DFT results

When In_Fe in L21 FeCo2Ge (1/8 substitution) is calculated with DFT (r2SCAN), the substitutional energy is 1.81 eV.
When MnRuBi2P2 (space group Pm) is calculated with DFT (PBEsol) (remark: doubtful: it relaxed to a cell whose proportions differ from the given one's by over 8%), the calculated VBM–CBM gap is 0.00 eV.
We ran TASK on Li2Al2SeTe3 (space group C2) and found that its effective mass of electrons is 0.39 m0.
When C_B in Zr2B (space group R-3m) (1/8 substitution) is calculated with DFT (r2SCAN), the substitutional energy is 1.46 eV.
When PtAg3 (space group Pm-3m) is calculated with DFT (LDA), the electronic density of states near the Fermi level (within about 0.4 eV) is 0.366 states/eV per atom.
When Hf2ZrNi2Si3 (space group C2/m) is calculated with DFT (r2SCAN), the electronic density of states near the Fermi level (within about 0.4 eV) is 0.487 states/eV per atom.
When Hf substituting for Y (next to 2 C and 1 N) in Y8C3N (space group R-3m) (3.12% Hf) is calculated with DFT (r2SCAN), the unit-cell edge length a is 7.157 Å, the unit cell dimension c is 18.09 Å, the average distance from the dopant site to its 3 nearest neighbors is 2.208 Å and the ΔV_atom/V_atom is -1.034 %.
When CsMnVCl6 (space group P312) is calculated with r2SCAN+rVV10, the net magnetic moment μ is 0.78 Bohr magnetons per atom.
When Pd_Rh in HfRhNi2 (space group P4/mmm) (1/8 substitution) is calculated with DFT (r2SCAN), the electronic density of states near the Fermi level (within about 0.4 eV) is 0.541 states/eV per atom, the spin polarisation near the Fermi level is -45.33 %, the total spin moment ms of the cell is 4.347 Bohr magnetons and the highest spin moment of any atom is 0.295 Bohr magnetons.
When Al_Ge in TiGeO4 (space group Cmmm) (1/4 substitution) is calculated with DFT (PBEsol), the substitutional energy is -1.72 eV.
When BaAlP2O8 (space group P-3m1) is calculated with DFT (r2SCAN), the bulk modulus is 84 GPa.
When the (100) surface of FePt2Ga (space group I4/mmm) (3.9 Å thin film) is calculated with DFT (PBEsol) (remark: doubtful), the spin polarisation near the Fermi level is -52.50 %.
We ran DFT (r2SCAN) on the (110) surface of full-Heusler ZrNi2Ga (10.7 Å thin film) and found that its average nearest-neighbor distance is 2.543 Å, its film thickness t from the outermost nuclear positions is 8.839 Å and its smallest interatomic separation is 2.491 Å.
When the (100) surface of Zr4TaC4 (space group I4/m) (3.6 Å thin film) is calculated with HISS (remark: doubtful: it includes the strain energy of another functional's geometry), the surface energy per unit area is 2.68 J m-2.
When Ta_Pb in galena (lead sulfide) (1/16 substitution) is calculated with DFT (r2SCAN), the unit-cell edge length a is 5.938 Å, the average distance from the dopant site to its 6 nearest neighbors is 2.550 Å and the ΔV_atom/V_atom is -1.851 %.
When a thin film exposing the (110) face of Pt3Ag7 (roughly 9 Å in thickness, a {111} face of the cubic parent, outermost silver substituted with copper) is calculated with hybrid DFT (HSE06), the calculated VBM–CBM gap is 0.00 eV.